With r2SCAN+rVV10, we obtain for Rb6OBr4 [R-3c] a first-neighbor distance r(Rb–O) of 2.71 Å and a first-neighbor distance r(Rb–Br) of 3.36 Å. With r²SCAN, we obtain for ZnPtSb [F-43m] an atomic volume of 19.8 Å^3/atom. With r2SCAN+rVV10, we obtain for C24H18Cl2N4O2 [P-1] a principal component of the electric field gradient at the oxygen site of -12.8 ×10²¹ V/m², a (Vxx − Vyy)/Vzz at the O site of 0.82, a magnitude of CQ(O) of 7.90 MHz, a highest nuclear quadrupole resonance frequency of oxygen of 2.15 MHz, a principal component of the electric field gradient at the chlorine site of -2.02 ×10²¹ V/m² and a (Vxx − Vyy)/Vzz at the Cl site of 0.39. With r²SCAN, we obtain for V4Mn5Ru [P4/mmm] an unscreened Drude plasma frequency ħω_p of 3.57 eV, a minimum Drude plasma frequency over polarization directions of 2.93 eV, a lowest-energy plasmon of 15.32 eV, an opaque-surface solar absorptance α_sol of 45 %, a T_vis of a 10 nm film of 19 % and a spectral width of the hyperbolic regime of 0.00 eV. Calculations on Ir12Y2Si7 [P-3] with r²SCAN yield an average Y Bader charge of 1.84 e, an average Ir Bader charge of -1.13 e and an average Si Bader charge of 1.41 e. Calculations on iron monosulfide [Cmme] with r2SCAN+rVV10 yield an E_f of -0.53 eV per atom. In the lab, FeS (α, P-62c) shows a formation enthalpy of -95.1 kJ/mol. With r²SCAN, we obtain for SrRh2Sb2 [C2/m] a real part of the dielectric constant at a wavelength of 633 nm of 1.2 and an imaginary dielectric function ε2(633 nm) of 16. Calculations on C7H10N6O8 [C2/c] with r2SCAN+rVV10 yield an electron effective mass m* of 5.30 mₑ. Calculations on CrB-type yttrium monosilicide with r²SCAN yield a Fermi-level density of states of 0.48 per eV per atom. With r²SCAN, we obtain for Mn2TaAl [Fm-3m] a Mn 3d electron count per atom (filled states) of 5.8, a mean energy of the filled manganese 3d states measured from the Fermi level of -2.48 eV, a Ta 5d electron count per atom (filled states) of 4.2, a mean energy of the filled tantalum 5d states measured from the Fermi level of -2.47 eV, an Al 3p electron count per atom (filled states) of 2.7 and a mean energy of the filled aluminum 3p states measured from the Fermi level of -3.26 eV. Calculations on Zr3Rb2OF12 [R-3m] with HSE yield a calculated electronic band gap of 7.55 eV. Calculations on Ti2Ir3Zn2 [C2/m] with r²SCAN yield a ratio of absorption cross-section to particle volume for a small sphere suspended in water at wavelengths of 400 to 700 nm of 8.4 μm²/μm³ and a ratio of absorption cross-section to particle volume for a small sphere suspended in water at wavelengths of 700 to 1350 nm of 3.9 μm²/μm³. Calculations on Ba4Zr3TiO12 [I4mm] with r²SCAN yield an n-type DOS effective mass of 1.3 mₑ, a conduction band effective density of states Nc at room temperature of 3.9e+19 cm^-3, an energy separation to the next conduction band of 0.02 eV, a hole effective mass mh* of 2.2 mₑ, a density of states effective mass of holes of 4.4 mₑ and a NV (300 K) of 2.3e+20 cm^-3. With r2SCAN shifted to the HSE06 gap, we obtain for Ir2MnNa2S6 [C2/m] a long-wavelength limit of the optical refractive index n∞ of 3.28, an electronic contribution to the dielectric constant of 10.7, a n at 589 nm of 3.47, an optical anisotropy Δn in the long-wavelength limit of 0.892, a refractive-index anisotropy at 589 nm of 1.236 and a direct absorption edge (α = 1 μm⁻¹) of 1.05 eV. Calculations on VCe2Tl3Se6 [C2/m] with r2SCAN+rVV10 yield a calculated E_gap with SO coupling of 0.00 eV. Calculations on TaFe2 [P63/mmc] with r²SCAN yield a magnetisation μ0M of 1.24 T and a spin polarization at the Fermi level of 36 %. With r²SCAN, we obtain for In3PtBa3 [C2/m] a Drude plasma frequency of 2.68 eV, a root mean square (RMS) electron velocity on the Fermi surface of 3.58 ×10⁵ m/s, a resistivity–mean free path product (ρλ) of 27.0 ×10⁻¹⁶ Ω m², a minimum plasma frequency of 1.49 eV, a largest principal plasma frequency of 3.91 eV and a resistivity scaling figure of merit ρλ for the best axis of 13.1 ×10⁻¹⁶ Ω m². With r²SCAN, we obtain for SnFeSc2C [P4/mmm] a stiffness coefficient c11 of 226 GPa, a stiffness coefficient c12 of 38.6 GPa, a stiffness coefficient c13 of 62.0 GPa, a stiffness coefficient c33 of 222 GPa, a stiffness coefficient c44 of 71.2 GPa and a stiffness coefficient c66 of 53.5 GPa. With r²SCAN, we obtain for MnCa2As2 [Ibam] an energy offset ΔE to the next same-spin valence band of 0.07 eV. Calculations on InCoMn2C [P4/mmm] with r²SCAN yield a ratio of absorption cross-section to particle volume for a small sphere suspended in water at wavelengths of 400 to 700 nm of 16 μm²/μm³ and a ratio of absorption cross-section to particle volume for a small sphere suspended in water at wavelengths of 700 to 1350 nm of 7.3 μm²/μm³. With r2SCAN+rVV10, we obtain for americium(II) bromide [Pnma] a net magnetization of 2.33 μB per atom. Calculations on C15H14BrNO2 [P-1] with r2SCAN + spin-orbit coupling yield a spin splitting of the valence band of 0.00 meV, a spin-splitting coefficient αVB of 0.00 eV Å, a spin splitting ΔCB of 0.00 meV and a spin-splitting parameter α of the conduction band of 0.00 eV Å. Calculations on Mg6ScLa5 [Cmmm] with r²SCAN yield an average La Bader charge of 0.61 e, an average Sc Bader charge of 0.85 e and an average Mg Bader charge of -0.65 e. With r2SCAN+rVV10, we obtain for PuCs3S3 [P-1] a Cs 5p electron count per atom (filled states) of 5.9, a centre of gravity of the occupied Cs 5p states with respect to the top of the valence band of -9.30 eV, a Pu 6d electron count per atom (filled states) of 2.2, a Pu 5f electron count per atom (filled states) of 5.3, a centre of gravity of the occupied Pu 5f states with respect to the top of the valence band of -0.86 eV and a S 3p electron count per atom (filled states) of 4.9. Calculations on La2Ca2Sb2N [I4/mmm] with r2SCAN+rVV10 yield a Fermi-level density of states of 0.47 per eV per atom. Calculations on PuBiO4 [I41/amd] with r2SCAN+U yield a principal component of the electric field gradient at the bismuth site of -0.35 ×10²¹ V/m², a (Vxx − Vyy)/Vzz at the Bi site of 0.00, a magnitude of CQ(Bi) of 3.58 MHz, a highest nuclear quadrupole resonance frequency of bismuth of 0.597 MHz, a principal component of the electric field gradient at the oxygen site of 1.49 ×10²¹ V/m² and a (Vxx − Vyy)/Vzz at the O site of 0.54. With r²SCAN, we obtain for ZrLi2Rb2S4 [C2/m] an average Rb Bader charge of 0.81 e, an average Li Bader charge of 0.87 e, an average Zr Bader charge of 2.23 e and an average S Bader charge of -1.40 e. With r2SCAN+rVV10, we obtain for C8H11ClN4S [P-1] an E_f of -0.08 eV per atom. Calculations on Ta3SbS8 [P63mc] with r²SCAN yield a real part of the dielectric constant at a wavelength of 633 nm of 6.2 and an imaginary dielectric function ε2(633 nm) of 12. With r2SCAN+U+rVV10, we obtain for AgMnBrCl6 [C2] a first-neighbor distance r(Mn–Cl) of 2.29 Å, a first-neighbor distance r(Br–Cl) of 2.39 Å and a first-neighbor distance r(Ag–Cl) of 2.45 Å. Calculations on Al3Pd2Sc3 [P-62m] with r²SCAN yield an interband ε2 at 0.5 eV of 60, an interband ε2 at 0.75 eV of 49, an interband ε2 at 1 eV of 51, an interband ε2 at 1.25 eV of 36, an interband ε2 at 1.5 eV of 29 and an interband ε2 at 2 eV of 19. Calculations on In2Pt3Mg3 [P63/mcm] with r²SCAN yield an unscreened Drude plasma frequency ħω_p of 4.88 eV, a lowest-energy plasmon of 11.56 eV, a −ε1/ε2 at 633 nm of 1.4, an opaque-surface solar absorptance α_sol of 25 %, a T_vis of a 10 nm film of 34 % and a spectral width of the hyperbolic regime of 0.00 eV.